Calculated properties

In3AsTe3 [Cm], at 300 kelvin / r²SCAN+rVV10 / lattice thermal conductivity along the a axis: 1.8 W m⁻¹ K⁻¹ / κ_L along b: 3.4 W m⁻¹ K⁻¹ / lattice thermal conductivity along the c axis: 1.9 W m⁻¹ K⁻¹
SrLa2Ta2N6 [I4/mmm], at 600 kelvin / r2SCAN meta-GGA / lattice thermal conductivity along the a axis: 3.5 W m⁻¹ K⁻¹ / κ_L along b: 3.5 W m⁻¹ K⁻¹ / lattice thermal conductivity along the c axis: 1.4 W m⁻¹ K⁻¹